Simulation summary

Q: What does rev-vdW-DF2 give for SiH3OCH(CH3)2/C54-TiSi2(111) (Si-terminated)?
A: The shortest interfacial Si–Ti bond, adsorbate Si to surface Ti is 2.99 Å, the shortest interfacial H–Ti bond, adsorbate H to surface Ti is 1.87 Å, the C–C bond distance in the adsorbate is 1.52 Å, the d(C–O) in the adsorbate is 1.45 Å, the d(O–Si) in the adsorbate is 1.65 Å and the longest intra-adsorbate Si-H bond length is 1.60 Å.

Q: What does rev-vdW-DF2 give for surface-bound SiH2Cl on (210)-oriented TiSi (silicon termination, axial lengths b < c < a)?
A: The shortest interfacial Si–Ti bond, adsorbate Si to surface Ti is 2.49 Å, the shortest adsorbate-surface Si-Si bond length is 2.88 Å, the shortest interfacial H–Ti bond, adsorbate H to surface Ti is 2.01 Å, the shortest interfacial Cl–Ti bond, adsorbate Cl to surface Ti is 2.56 Å, the longest intra-adsorbate Si-H bond length is 1.60 Å and the d(Si–Cl) in the adsorbate is 2.30 Å.